First-principles data

4H-carborundum in P6₃mc, no. 186, pair made of Si-site Mg and a C self-interstitial, 4H polytype, charge -1, spin 1/2, on the quasi-cubic site of Si, about Cs symmetry, nucleus: C with 4 Si at 1.86 to 1.90 Å, 3.03 Å from the atom with the most spin, mean of 2 alike | PBEsol on HSE06 geometries | carbon-13 contact hyperfine coupling 11.1 MHz | anisotropic ¹³C HFC A_aniso (A∥ = A_iso + 2A_aniso) 1.84 MHz | Voronoi spin population of the atom 0.018 electrons
diamond (carbon), Ag at a substitutional site, charge -2, spin 1/2, about Cs symmetry, nucleus: C with 3 C at 1.48 to 1.49 Å and 1 Ag at 1.91 Å, with the most spin | HSE | carbon-13 contact hyperfine coupling 70.4 MHz | anisotropic ¹³C HFC A_aniso (A∥ = A_iso + 2A_aniso) 44.6 MHz | Voronoi spin population of the atom 0.356 electrons | atomic s spin population ρs (PAW sphere) 0.017 electrons | local p-channel spin population (PAW-sphere projection) 0.239 electrons